{"formula": "Sr2CoZnO2Se2", "sg": "P3m1", "xc": "r2SCAN+rVV10", "remark": "not the ground state", "harmonic average of the effective mass of holes over crystal directions [mₑ]": 0.503, "largest local magnetic moment (spin contribution) [μB]": 2.330}
{"formula": "RaCaPd2O6", "sg": "P3m1", "xc": "r2SCAN", "harmonic average of the effective mass of holes over crystal directions [mₑ]": 2.732}
{"formula": "CaZn2SO6", "sg": "R-3", "xc": "GAM", "remark": "doubtful", "harmonic average of the effective mass of holes over crystal directions [mₑ]": 3.880}
{"formula": "Pb4SeS2Te", "sg": "C2/m", "xc": "HSEsol", "remark": "doubtful", "harmonic average of the effective mass of holes over crystal directions [mₑ]": 0.117}